Computed values

KCu4S3 in P4/mmm, tetragonal | GGA-PBEsol | mean atomic volume: 16.7 Å³/atom